UIr3B2 in P6/mmm | r²SCAN | mean U Bader volume 18.1 Å3 | mean Ir Bader volume 16.4 Å3 | mean B Bader volume 7.0 Å3
Ba6Pd5O15 in C2 | r²SCAN | mean Ba Bader volume 23.4 Å3 | mean Pd Bader volume 12.3 Å3 | mean O Bader volume 13.3 Å3
BaFe2Se4 in I4/m | r²SCAN | mean Ba Bader volume 29.4 Å3 | mean Fe Bader volume 12.4 Å3 | mean Se Bader volume 32.1 Å3
nickel(III) phosphate (NiPO4) in Pna21 | r2SCAN+U | mean Ni Bader volume 9.6 Å3 | mean P Bader volume 2.8 Å3 | mean O Bader volume 17.6 Å3
BaPd6Sb4 in P-6m2 | r²SCAN | mean Ba Bader volume 24.5 Å3 | mean Pd Bader volume 18.9 Å3 | mean Sb Bader volume 21.4 Å3
Ba4InBi4 in P42/nmc | r2SCAN+rVV10 | mean Ba Bader volume 31.9 Å3 | mean In Bader volume 24.9 Å3 | mean Bi Bader volume 57.8 Å3
MgTaCo2 in P4/mmm | r²SCAN | mean Mg Bader volume 5.8 Å3 | mean Ta Bader volume 14.4 Å3 | mean Co Bader volume 19.0 Å3
YCu2Ga3 in C2/m | r²SCAN | mean Y Bader volume 16.0 Å3 | mean Cu Bader volume 15.9 Å3 | mean Ga Bader volume 17.2 Å3
K3NbSe4 in Pnma | r2SCAN+rVV10 | mean K Bader volume 22.6 Å3 | mean Nb Bader volume 15.8 Å3 | mean Se Bader volume 42.9 Å3
AsTe in P-3m1 | r2SCAN+rVV10 | mean As Bader volume 21.7 Å3 | mean Te Bader volume 31.8 Å3
Ba2LaCu6 in P6/mmm | r²SCAN | mean Ba Bader volume 26.5 Å3 | mean La Bader volume 24.7 Å3 | mean Cu Bader volume 21.7 Å3
LaNb7O12 in P21/c | r²SCAN | mean La Bader volume 19.4 Å3 | mean Nb Bader volume 11.4 Å3 | mean O Bader volume 12.5 Å3